Calculated properties

NiTeS2 (space group No. 166) / GGA-PBEsol / E_f: -0.23 eV/atom
Hf4ZrS8Te2 (space group P3m1), neutral S vacancy (site 4 of 8), 45-atom cell / rVV10 / DOS within ~0.4 eV of E_F: 0.354 states/eV per atom
Pb3Sn2SeTe4 (space group Imm2) / HISS / theoretical band-gap energy: 0.64 eV
Ag3Cu2Al3 (space group No. 160), Al-site Hg (next to 9 Al and 3 Cu), substitution level 1/12 / r²SCAN / cell parameter a: 2.866 angstrom / average bond length at the dopant site (12 nearest neighbors): 2.820 angstrom / change in cell volume per atom: 1.422 %
CoPd5As (space group P4/mmm) / GGA-PBEsol / DOS within ~0.4 eV of E_F: 0.791 states/eV per atom / maximum local spin moment: 2.235 Bohr magnetons
Mo3P (space group C2), S substituting for P, 1 in 8 / HSE / DOS within ~0.4 eV of E_F: 0.555 states/eV per atom
(0001) VMo6 surface (space group No. 166), 12.6 Å thick film / r2SCAN+SOC / workfunction: 3.98 eV
InGa6Sb7 (space group No. 1), neutral native Sb interstitial, supercell of 28 atoms / GGA-PBEsol / theoretical width of the largest electronic gap close to E_F: 0.230 eV / theoretical E_LUMO − E_HOMO: 0.000 eV